cubic HfNb<sub>2</sub>O<sub>7</sub> [Pa-3] by PET-OMAD-S+D3(BJ) (machine-learned potential) -> polycrystalline shear modulus in the Voigt-Reuss-Hill approximation 23.05 GPa, E<sub>VRH</sub> 59.26 GPa, elastic constant C<sub>11</sub> 89.90 GPa, elastic constant C<sub>12</sub> 24.12 GPa, elastic constant C<sub>44</sub> 18.11 GPa, Hill-averaged Poisson ratio 0.285
rhombohedral Na<sub>2</sub>YAgI<sub>6</sub> [R3] by DFT-HSE06 -> polycrystalline shear modulus in the Voigt-Reuss-Hill approximation 4.37 GPa, E<sub>VRH</sub> 11.51 GPa, elastic constant C<sub>11</sub> 21.35 GPa, elastic constant C<sub>12</sub> 10.11 GPa, elastic constant C<sub>13</sub> 6.36 GPa, elastic constant C<sub>33</sub> 11.68 GPa
rhombohedral LiLaNCl [R3m] by DFT-PBEsol -> polycrystalline shear modulus in the Voigt-Reuss-Hill approximation 14.68 GPa, E<sub>VRH</sub> 39.96 GPa, elastic constant C<sub>11</sub> 87.05 GPa, elastic constant C<sub>12</sub> 46.60 GPa, elastic constant C<sub>13</sub> 25.48 GPa
rhombohedral CdGa<sub>2</sub>SiO<sub>6</sub> [R3] by MACE-MPA-0 (machine-learned potential) -> polycrystalline shear modulus in the Voigt-Reuss-Hill approximation 66.12 GPa, E<sub>VRH</sub> 176.5 GPa, elastic constant C<sub>11</sub> 321.4 GPa, elastic constant C<sub>12</sub> 166.7 GPa, elastic constant C<sub>13</sub> 94.37 GPa, elastic constant C<sub>33</sub> 272.9 GPa
monoclinic Ga<sub>2</sub>Te<sub>4</sub>S [C2/m] by rVV10 -> polycrystalline shear modulus in the Voigt-Reuss-Hill approximation 13.42 GPa, E<sub>VRH</sub> 33.91 GPa, highest zone-center phonon frequency of the computed cell 234.1 cm-1, Hill-averaged Poisson ratio 0.263
tetragonal Pt<sub>2</sub>CuZn [P4/mmm] by MACE-MPA-0 (machine-learned potential) -> polycrystalline shear modulus in the Voigt-Reuss-Hill approximation 63.27 GPa, E<sub>VRH</sub> 168.9 GPa, elastic constant C<sub>11</sub> 243.3 GPa, elastic constant C<sub>12</sub> 138.9 GPa, elastic constant C<sub>13</sub> 147.7 GPa, elastic constant C<sub>33</sub> 189.4 GPa
cubic TiCuZnAl [F-43m] by SevenNet-l3i5 (machine-learned potential) -> polycrystalline shear modulus in the Voigt-Reuss-Hill approximation 23.46 GPa, E<sub>VRH</sub> 66.01 GPa, elastic constant C<sub>11</sub> 127.6 GPa, elastic constant C<sub>12</sub> 113.4 GPa, elastic constant C<sub>44</sub> 49.17 GPa, Hill-averaged Poisson ratio 0.407
tetragonal CuAl<sub>3</sub>As<sub>2</sub>Se<sub>2</sub> [P-4m2] by SevenNet-0 (machine-learned potential) -> polycrystalline shear modulus in the Voigt-Reuss-Hill approximation 27.34 GPa, E<sub>VRH</sub> 72.16 GPa, elastic constant C<sub>11</sub> 110.7 GPa, elastic constant C<sub>12</sub> 38.07 GPa, elastic constant C<sub>13</sub> 53.25 GPa, elastic constant C<sub>33</sub> 90.10 GPa
LuNbO4 [Cmc21] by MACE-MPA-0 (machine-learned potential) -> polycrystalline shear modulus in the Voigt-Reuss-Hill approximation 53.65 GPa, E<sub>VRH</sub> 139.0 GPa, Hill-averaged Poisson ratio 0.295, polycrystalline longitudinal elastic wave velocity v<sub>l</sub> 5.210 km/s, polycrystalline transverse sound velocity 2.807 km/s, Debye temperature from elastic constants 391.9 K
hexagonal CoSiN<sub>2</sub> [P6<sub>3</sub>/mmc] by MACE-MPA-0 (machine-learned potential) -> polycrystalline shear modulus in the Voigt-Reuss-Hill approximation 51.34 GPa, E<sub>VRH</sub> 142.8 GPa, elastic constant C<sub>11</sub> 224.3 GPa, elastic constant C<sub>12</sub> 158.3 GPa, elastic constant C<sub>13</sub> 238.5 GPa, elastic constant C<sub>33</sub> 551.6 GPa
tetragonal Hg<sub>4</sub>ZnS<sub>5</sub> [I-4m2] by SevenNet-0 (machine-learned potential) -> polycrystalline shear modulus in the Voigt-Reuss-Hill approximation 13.84 GPa, E<sub>VRH</sub> 38.06 GPa, elastic constant C<sub>11</sub> 73.46 GPa, elastic constant C<sub>12</sub> 30.68 GPa, elastic constant C<sub>13</sub> 45.78 GPa, elastic constant C<sub>33</sub> 66.90 GPa
tetragonal Ba<sub>2</sub>Sr<sub>2</sub>Cd<sub>4</sub>Si<sub>3</sub>Ge [I4mm] by PET-OMAD-S (machine-learned potential) -> polycrystalline shear modulus in the Voigt-Reuss-Hill approximation 25.45 GPa, E<sub>VRH</sub> 63.33 GPa, elastic constant C<sub>11</sub> 79.17 GPa, elastic constant C<sub>12</sub> 20.94 GPa, elastic constant C<sub>13</sub> 25.84 GPa, elastic constant C<sub>33</sub> 67.89 GPa
In3BN2As2 [Cm] by PET-MAD-S 1.6 (machine-learned potential) -> polycrystalline shear modulus in the Voigt-Reuss-Hill approximation 39.14 GPa, E<sub>VRH</sub> 102.4 GPa, Hill-averaged Poisson ratio 0.308, polycrystalline longitudinal elastic wave velocity v<sub>l</sub> 4.803 km/s, polycrystalline transverse sound velocity 2.529 km/s, Debye temperature from elastic constants 320.8 K
tetragonal Co<sub>2</sub>IrZn [P4/mmm] by SevenNet-0 (machine-learned potential) -> polycrystalline shear modulus in the Voigt-Reuss-Hill approximation 34.34 GPa, E<sub>VRH</sub> 96.27 GPa, elastic constant C<sub>11</sub> 171.5 GPa, elastic constant C<sub>12</sub> 158.9 GPa, elastic constant C<sub>13</sub> 154.8 GPa, elastic constant C<sub>33</sub> 194.0 GPa
tetragonal Ti<sub>2</sub>Ru<sub>4</sub>IrAl<sub>3</sub> [P4mm] by PET-OMat-S (machine-learned potential) -> polycrystalline shear modulus in the Voigt-Reuss-Hill approximation 105.8 GPa, E<sub>VRH</sub> 270.7 GPa, elastic constant C<sub>11</sub> 353.6 GPa, elastic constant C<sub>12</sub> 132.5 GPa, elastic constant C<sub>13</sub> 125.2 GPa, elastic constant C<sub>33</sub> 368.9 GPa
tetragonal NaBTiO<sub>4</sub> [I-4] by MACE-MPA-0 (machine-learned potential) -> polycrystalline shear modulus in the Voigt-Reuss-Hill approximation 33.67 GPa, E<sub>VRH</sub> 83.89 GPa, elastic constant C<sub>11</sub> 110.5 GPa, elastic constant C<sub>12</sub> 18.62 GPa, elastic constant C<sub>13</sub> 34.88 GPa, elastic constant C<sub>33</sub> 97.64 GPa
monoclinic Pb<sub>3</sub>CdSe<sub>4</sub> [C2/m] by PET-OMAD-S (machine-learned potential) -> polycrystalline shear modulus in the Voigt-Reuss-Hill approximation 22.13 GPa, E<sub>VRH</sub> 58.21 GPa, Hill-averaged Poisson ratio 0.315, polycrystalline longitudinal elastic wave velocity v<sub>l</sub> 3.172 km/s, polycrystalline transverse sound velocity 1.649 km/s, Debye temperature from elastic constants 183.6 K
trigonal KGeAs [P3m1] by PBEsol+D3 -> polycrystalline shear modulus in the Voigt-Reuss-Hill approximation 21.14 GPa, E<sub>VRH</sub> 53.03 GPa, elastic constant C<sub>11</sub> 77.20 GPa, elastic constant C<sub>12</sub> 18.68 GPa, elastic constant C<sub>13</sub> 21.29 GPa
Cd3In2GaSb3S3 [Cm] by MACE-MPA-0 (machine-learned potential) -> polycrystalline shear modulus in the Voigt-Reuss-Hill approximation 16.80 GPa, E<sub>VRH</sub> 44.68 GPa, highest zone-center phonon frequency of the computed cell 256.1 cm-1, energy of mixing ΔE<sub>mix</sub> (reference states: CdGaSbS and CdInSbS, both in space group R3m) -0.693 meV atom⁻¹, Hill-averaged Poisson ratio 0.330, polycrystalline longitudinal elastic wave velocity v<sub>l</sub> 3.623 km/s
orthorhombic Ta<sub>4</sub>C<sub>3</sub>Si [Pmm2] by SevenNet-l3i5 (machine-learned potential) (remark: doubtful: it relaxed to a cell whose proportions differ from the given one's by over 8%) -> polycrystalline shear modulus in the Voigt-Reuss-Hill approximation 37.28 GPa, E<sub>VRH</sub> 106.5 GPa, Hill-averaged Poisson ratio 0.428, polycrystalline longitudinal elastic wave velocity v<sub>l</sub> 4.884 km/s, polycrystalline transverse sound velocity 1.727 km/s, Debye temperature from elastic constants 248.0 K
triclinic KGaSiSeS<sub>3</sub> [P1] by DFT-PBEsol -> polycrystalline shear modulus in the Voigt-Reuss-Hill approximation 8.91 GPa, E<sub>VRH</sub> 23.76 GPa, Hill-averaged Poisson ratio 0.334, polycrystalline longitudinal elastic wave velocity v<sub>l</sub> 3.585 km/s, polycrystalline transverse sound velocity 1.790 km/s
tetragonal HfZr<sub>2</sub>Ni [P4/mmm] by SevenNet-0 (machine-learned potential) -> polycrystalline shear modulus in the Voigt-Reuss-Hill approximation 11.49 GPa, E<sub>VRH</sub> 33.31 GPa, elastic constant C<sub>11</sub> 134.1 GPa, elastic constant C<sub>12</sub> 113.4 GPa, elastic constant C<sub>13</sub> 96.30 GPa, elastic constant C<sub>33</sub> 123.7 GPa
monoclinic Cs<sub>3</sub>RbCu<sub>2</sub>As<sub>2</sub> [Pm] by PET-OMAD-S (machine-learned potential) -> polycrystalline shear modulus in the Voigt-Reuss-Hill approximation 6.45 GPa, E<sub>VRH</sub> 17.23 GPa, Hill-averaged Poisson ratio 0.335, polycrystalline longitudinal elastic wave velocity v<sub>l</sub> 2.318 km/s, polycrystalline transverse sound velocity 1.154 km/s, Debye temperature from elastic constants 120.7 K
monoclinic ScNbO<sub>4</sub> [C2/c] by DFT-PBEsol -> polycrystalline shear modulus in the Voigt-Reuss-Hill approximation 55.43 GPa, E<sub>VRH</sub> 149.4 GPa, Hill-averaged Poisson ratio 0.347, polycrystalline longitudinal elastic wave velocity v<sub>l</sub> 6.772 km/s, polycrystalline transverse sound velocity 3.274 km/s